Calculated properties

Within r²SCAN, V_O with added Se near the a-SiO$_2$/a-InGaZnO$_4$ interface (1.3 angstroms inside the InGaZnO$_4$ (amorphous) from interface 1) (remark: one site in one model; a metastable level in HSE06; the glass itself may hold the carrier; includes a wider rearrangement of the stack; an unsure charge correction; the same calculation in HSE06 missed its lab check) is found to have a (+4/+3) charge transition level above the VBM of amorphous InGaZnO$_4$ of 1.48 eV.

Al_Ga defect near the interface between amorphous Al$_2$O$_3$ and the amorphous InGaZnO$_4$ beneath it (0.3 Å deep in the a-InGaZnO$_4$ layer measured from interface 2, bonded to 5 O) was studied in HSE06 (remark: one site in one model; a metastable level; this method missed its lab check), where its (+1/0) charge transition level above the VBM of amorphous InGaZnO$_4$ equals 1.34 eV, its E$_C$ − E$_t$ (+1/0, a-InGaZnO$_4$) equals 1.28 eV, its (+1/0) charge transition level above the VBM of amorphous Al$_2$O$_3$ equals 1.21 eV and its E$_C$ − E$_t$ (+1/0, a-Al$_2$O$_3$) equals 4.22 eV.